crystal  functional  remark  result
reaction Si2H6* + Br* → SiH3SiH2* + HBr* on Si-terminated C54-TiSi2(111)  rev-vdW-DF2  -  length of the breaking Si-H bond in the transition state 2.30 Å; H-Br bond length in the transition state (forming bond) 1.60 Å; magnitude of the imaginary frequency at the transition state in the rigid-slab approximation 77 1/cm; Bader charge on the adsorbate in the transition state (net) -0.32 e; ΔE_ZPE‡ for the forward reaction -0.08 eV
dissociation of adsorbed SiH3 into adsorbed SiH2 and H on Ni/Si-terminated NiSi(010) (b < a < c setting)  rev-vdW-DF2  -  length of the breaking Si-H bond in the transition state 2.10 Å; magnitude of the imaginary frequency at the transition state in the rigid-slab approximation 255 1/cm; Bader charge on the adsorbate in the transition state (net) -0.23 e; ΔE_ZPE‡ for the forward reaction -0.07 eV
reaction Si2H6* + F* → SiH3SiH2* + HF* on Si-terminated NbSi2(10-12)  rev-vdW-DF2  -  length of the breaking Si-H bond in the transition state 2.20 Å; H-F bond length in the transition state (forming bond) 1.12 Å; magnitude of the imaginary frequency at the transition state in the rigid-slab approximation 580 1/cm; Bader charge on the adsorbate in the transition state (net) -0.78 e; ΔE_ZPE‡ for the forward reaction -0.08 eV
the reaction Si2H6* + I* → SiH3SiH2* + HI* on Si-terminated hexagonal MoSi2(10-11)  rev-vdW-DF2  the surface itself rearranges  length of the breaking Si-H bond in the transition state 2.12 Å; H-I bond length in the transition state (forming bond) 1.76 Å; magnitude of the imaginary frequency at the transition state in the rigid-slab approximation 177 1/cm; Bader charge on the adsorbate in the transition state (net) -0.01 e; ΔE_ZPE‡ for the forward reaction -0.09 eV